- gaseous Re(OH), name: hydroxorhenium: binary-encounter-Bethe (BEB) theory on Hartree-Fock orbitals with an ωB97M-V threshold (remark: not checked against measurements; Hartree-Fock's electronic state may differ from DFT's) total cross section for ionization by electron impact at 50 eV 6.88 Å², total cross section for ionization by electron impact at 70 eV 7.13 Å², total cross section for ionization by electron impact at 100 eV 6.92 Å², total cross section for ionization by electron impact at 200 eV 5.58 Å², total cross section for ionization by electron impact at 500 eV 3.35 Å², total cross section for ionization by electron impact at 1000 eV 2.06 Å²
- gaseous MgH, name: magnesium monohydride: binary-encounter-Bethe (BEB) theory on Hartree-Fock orbitals with an ωB97M-V threshold (remark: not checked against measurements) total cross section for ionization by electron impact at 50 eV 4.64 Å², total cross section for ionization by electron impact at 70 eV 4.21 Å², total cross section for ionization by electron impact at 100 eV 3.60 Å², total cross section for ionization by electron impact at 200 eV 2.40 Å², total cross section for ionization by electron impact at 500 eV 1.23 Å², total cross section for ionization by electron impact at 1000 eV 0.709 Å²
- gaseous ZrCp(NH2)2, name: diamido(cyclopentadienyl)zirconium: binary-encounter-Bethe (BEB) theory on Hartree-Fock orbitals with an ωB97M-V threshold (remark: not checked against measurements; Hartree-Fock's electronic state may differ from DFT's) total cross section for ionization by electron impact at 50 eV 20.1 Å², total cross section for ionization by electron impact at 70 eV 21.1 Å², total cross section for ionization by electron impact at 100 eV 20.5 Å², total cross section for ionization by electron impact at 200 eV 16.2 Å², total cross section for ionization by electron impact at 500 eV 9.48 Å², total cross section for ionization by electron impact at 1000 eV 5.74 Å²
- gaseous LuMe, name: methyllutetium: binary-encounter-Bethe (BEB) theory on Hartree-Fock orbitals with an ωB97M-V threshold (remark: not checked against measurements; Hartree-Fock's electronic state may differ from DFT's) total cross section for ionization by electron impact at 50 eV 8.47 Å², total cross section for ionization by electron impact at 70 eV 8.46 Å², total cross section for ionization by electron impact at 100 eV 7.97 Å², total cross section for ionization by electron impact at 200 eV 6.28 Å², total cross section for ionization by electron impact at 500 eV 3.93 Å², total cross section for ionization by electron impact at 1000 eV 2.56 Å²
- gaseous BMeEt, name: ethyl(methyl)boron: binary-encounter-Bethe (BEB) theory on Hartree-Fock orbitals with an ωB97M-V threshold (remark: not checked against measurements) total cross section for ionization by electron impact at 50 eV 10.2 Å², total cross section for ionization by electron impact at 70 eV 10.8 Å², total cross section for ionization by electron impact at 100 eV 10.4 Å², total cross section for ionization by electron impact at 200 eV 8.07 Å², total cross section for ionization by electron impact at 500 eV 4.66 Å², total cross section for ionization by electron impact at 1000 eV 2.81 Å²
- gaseous RhCp(CO)(PF3), name: carbonyl(cyclopentadienyl)(trifluorophosphine)rhodium: binary-encounter-Bethe (BEB) theory on Hartree-Fock orbitals with an ωB97M-V threshold (remark: not checked against measurements; Hartree-Fock's electronic state may differ from DFT's) total cross section for ionization by electron impact at 50 eV 19.8 Å², total cross section for ionization by electron impact at 70 eV 21.9 Å², total cross section for ionization by electron impact at 100 eV 22.2 Å², total cross section for ionization by electron impact at 200 eV 18.8 Å², total cross section for ionization by electron impact at 500 eV 11.7 Å², total cross section for ionization by electron impact at 1000 eV 7.25 Å²
- gaseous ScMe2, name: dimethylscandium: binary-encounter-Bethe (BEB) theory on Hartree-Fock orbitals with an ωB97M-V threshold (remark: not checked against measurements; Hartree-Fock's electronic state may differ from DFT's) total cross section for ionization by electron impact at 50 eV 10.7 Å², total cross section for ionization by electron impact at 70 eV 10.9 Å², total cross section for ionization by electron impact at 100 eV 10.4 Å², total cross section for ionization by electron impact at 200 eV 7.97 Å², total cross section for ionization by electron impact at 500 eV 4.58 Å², total cross section for ionization by electron impact at 1000 eV 2.76 Å²
- gaseous BH(NMe2)2, name: bis(dimethylamino)borane: binary-encounter-Bethe (BEB) theory on Hartree-Fock orbitals with an ωB97M-V threshold (remark: not checked against measurements) total cross section for ionization by electron impact at 50 eV 16.3 Å², total cross section for ionization by electron impact at 70 eV 17.5 Å², total cross section for ionization by electron impact at 100 eV 17.1 Å², total cross section for ionization by electron impact at 200 eV 13.6 Å², total cross section for ionization by electron impact at 500 eV 8.01 Å², total cross section for ionization by electron impact at 1000 eV 4.86 Å²
- gaseous PH(NMe2), name: (dimethylamido)hydridophosphorus: binary-encounter-Bethe (BEB) theory on Hartree-Fock orbitals with an ωB97M-V threshold (remark: not checked against measurements) total cross section for ionization by electron impact at 50 eV 11.2 Å², total cross section for ionization by electron impact at 70 eV 11.7 Å², total cross section for ionization by electron impact at 100 eV 11.2 Å², total cross section for ionization by electron impact at 200 eV 8.73 Å², total cross section for ionization by electron impact at 500 eV 5.03 Å², total cross section for ionization by electron impact at 1000 eV 3.03 Å²
- gaseous MnI(CO)2, name: dicarbonyliodomanganese: binary-encounter-Bethe (BEB) theory on Hartree-Fock orbitals with an ωB97M-V threshold (remark: not checked against measurements; Hartree-Fock's electronic state may differ from DFT's) total cross section for ionization by electron impact at 50 eV 12.5 Å², total cross section for ionization by electron impact at 70 eV 13.1 Å², total cross section for ionization by electron impact at 100 eV 12.8 Å², total cross section for ionization by electron impact at 200 eV 10.4 Å², total cross section for ionization by electron impact at 500 eV 6.31 Å², total cross section for ionization by electron impact at 1000 eV 3.90 Å²
- gaseous Ge(NMe2)2, name: bis(dimethylamido)germanium: binary-encounter-Bethe (BEB) theory on Hartree-Fock orbitals with an ωB97M-V threshold (remark: not checked against measurements) total cross section for ionization by electron impact at 50 eV 18.2 Å², total cross section for ionization by electron impact at 70 eV 19.1 Å², total cross section for ionization by electron impact at 100 eV 18.5 Å², total cross section for ionization by electron impact at 200 eV 14.5 Å², total cross section for ionization by electron impact at 500 eV 8.45 Å², total cross section for ionization by electron impact at 1000 eV 5.10 Å²
- gaseous InCpMe2, name: (cyclopentadienyl)dimethylindium: binary-encounter-Bethe (BEB) theory on Hartree-Fock orbitals with an ωB97M-V threshold (remark: not checked against measurements) total cross section for ionization by electron impact at 50 eV 20.3 Å², total cross section for ionization by electron impact at 70 eV 21.4 Å², total cross section for ionization by electron impact at 100 eV 20.8 Å², total cross section for ionization by electron impact at 200 eV 16.5 Å², total cross section for ionization by electron impact at 500 eV 9.77 Å², total cross section for ionization by electron impact at 1000 eV 5.96 Å²
- gaseous GaCl2(NMe3), name: dichloro(trimethylamine)gallium: binary-encounter-Bethe (BEB) theory on Hartree-Fock orbitals with an ωB97M-V threshold (remark: not checked against measurements) total cross section for ionization by electron impact at 50 eV 17.9 Å², total cross section for ionization by electron impact at 70 eV 19.0 Å², total cross section for ionization by electron impact at 100 eV 18.5 Å², total cross section for ionization by electron impact at 200 eV 14.8 Å², total cross section for ionization by electron impact at 500 eV 8.81 Å², total cross section for ionization by electron impact at 1000 eV 5.41 Å²
- gaseous IrCp(CO)(py), name: carbonyl(cyclopentadienyl)(pyridine)iridium: binary-encounter-Bethe (BEB) theory on Hartree-Fock orbitals with an ωB97M-V threshold (remark: not checked against measurements; Hartree-Fock's electronic state may differ from DFT's) total cross section for ionization by electron impact at 50 eV 30.3 Å², total cross section for ionization by electron impact at 70 eV 32.2 Å², total cross section for ionization by electron impact at 100 eV 31.5 Å², total cross section for ionization by electron impact at 200 eV 25.3 Å², total cross section for ionization by electron impact at 500 eV 15.0 Å², total cross section for ionization by electron impact at 1000 eV 9.14 Å²
- gaseous Mo(NH2), name: amidomolybdenum: binary-encounter-Bethe (BEB) theory on Hartree-Fock orbitals with an ωB97M-V threshold (remark: not checked against measurements; Hartree-Fock's electronic state may differ from DFT's; a structure keeps a stray imaginary mode) total cross section for ionization by electron impact at 50 eV 8.70 Å², total cross section for ionization by electron impact at 70 eV 8.87 Å², total cross section for ionization by electron impact at 100 eV 8.46 Å², total cross section for ionization by electron impact at 200 eV 6.63 Å², total cross section for ionization by electron impact at 500 eV 3.88 Å², total cross section for ionization by electron impact at 1000 eV 2.35 Å²
- gaseous SnMe2(SiH3), name: dimethyl(silyl)tin: binary-encounter-Bethe (BEB) theory on Hartree-Fock orbitals with an ωB97M-V threshold (remark: not checked against measurements) total cross section for ionization by electron impact at 50 eV 14.7 Å², total cross section for ionization by electron impact at 70 eV 14.8 Å², total cross section for ionization by electron impact at 100 eV 13.8 Å², total cross section for ionization by electron impact at 200 eV 10.3 Å², total cross section for ionization by electron impact at 500 eV 5.74 Å², total cross section for ionization by electron impact at 1000 eV 3.41 Å²